DFT results

MgSr (Cmmm) by GGA-PBE -> atomic volume 36.7 A^3/atom